At the DFT-PBEsol level, AlTi₂C MAX phase (space group #194) (P = 15 GPa) shows a D(E) averaged from about 0.2 eV below to about 0.2 eV above EF of 0.337 states/eV per atom.
At the DFT-r2SCAN level, Nb2TaC3 (space group P-3m1) shows an in-plane ρλ product of 8.008 10⁻¹⁶ Ω m², a ρλ along the c-axis of 8.528 10⁻¹⁶ Ω m², a polycrystalline Poisson's ratio ν (Hill average) of 0.224, a longitudinal sound speed in the polycrystalline material of 7.824 km s⁻¹, a S-wave velocity of the polycrystalline material of 4.667 km s⁻¹ and an elastic Debye temperature θD of 687.3 K.